Computed values

Formula; System; Functional; Remark; Result
uncovered (-111) face of HfO2 in the monoclinic phase; one impact of a neutral 25 eV Br atom, perpendicular incidence, aimed 0.1 Å off the highest Hf atom, path 1.69 Å from O (at the top) and 0.10 Å from Hf (0.9 Å below the top), substrate at 0 K, depths from the host's highest atom, positive downward, negative above; r²SCAN molecular dynamics; "the total energy wasn't well conserved; one trajectory, not a mean"; kinetic energy of the slab (at 551.4 fs) 5.81 eV
fully H-passivated, Si-terminated 4H-SiC(0001), one H per top Si; one impact of a neutral 25 eV Ar atom, at normal incidence onto a 0 K slab, aimed 0.1 Å from the highest Si, flight line 0.10 Å from H (1.5 Å above the top) and 0.10 Å from Si (at the top), depth below the top host atom, heights above it negative; r²SCAN molecular dynamics; one trajectory, not a mean; "kinetic energy of the slab (at 1.2 fs) 0.00 eV; kinetic energy of the slab (at 7.1 fs) 0.00 eV; kinetic energy of the slab (at 13 fs) 0.04 eV; kinetic energy of the slab (at 19 fs) 0.43 eV; kinetic energy of the slab (at 22.4 fs) 2.23 eV; kinetic energy of the slab (at 26.5 fs) 8.62 eV"
bare TiN(100); one impact of a neutral 25 eV Ar atom, incident along the normal, aimed at a point 0.1 Å from the highest atom, which is N, on a line that passes 0.10 Å from N at the top and 0.10 Å from Ti 2.2 Å below the top, slab at 0 K, depths below the host's highest atom, negative above it; r²SCAN molecular dynamics; one trajectory, not a mean; "kinetic energy of the slab (at 180.1 fs) 7.56 eV; kinetic energy of the slab (at 221.4 fs) 6.56 eV"
clean W(110); one impact of a neutral 50 eV Ar atom, θ = 0° from the surface normal, impact parameters b1 = 1.57 Å and b2 = 1.69 Å (both top-layer W), T_slab = 0 K, depth = 0 at the topmost host atom, negative above; r²SCAN molecular dynamics; one trajectory, not a mean; "kinetic energy of the slab (at 28.2 fs) 3.64 eV; kinetic energy of the slab (at 34.9 fs) 9.85 eV; kinetic energy of the slab (at 39.4 fs) 15.24 eV; kinetic energy of the slab (at 49.1 fs) 27.36 eV; kinetic energy of the slab (at 67.7 fs) 19.04 eV; kinetic energy of the slab (at 92.3 fs) 16.11 eV"